Calculated properties

Ca5MnS6 [C2/m] by r²SCAN -> per-axis rms displacement of Ca atoms from equilibrium at 298 K 0.089 Å, per-axis rms displacement of Mn atoms from equilibrium at 298 K 0.126 Å, per-axis rms displacement of S atoms from equilibrium at 298 K 0.089 Å
Hf(SeO3)2 [P21/c] by r²SCAN -> band center of the strongest IR absorption 691 cm⁻¹, maximum IR mode intensity 2420 km/mol, ΣI_IR 8745 km/mol, highest polar longitudinal optical phonon frequency 916 cm⁻¹
Ba3P3N7 [P2/c], at T = 600 K by r²SCAN -> phonon frequency at 50% of cumulative κ_lat (grain size 100 nm) 58 cm⁻¹, phonon frequency at 90% of cumulative κ_lat (grain size 100 nm) 558 cm⁻¹
RbSb2(PO4)(SO4)2 [P-1], electron carriers by HSE06 + SOC -> Seebeck coefficient at 900 K and a carrier concentration of 1e+18 cm⁻³ -715 uV/K, Seebeck coefficient at 900 K and a carrier concentration of 1e+19 cm⁻³ -517 uV/K, Seebeck coefficient at 900 K and a carrier concentration of 1e+20 cm⁻³ -319 uV/K, Seebeck coefficient at 900 K and a carrier concentration of 1e+21 cm⁻³ -129 uV/K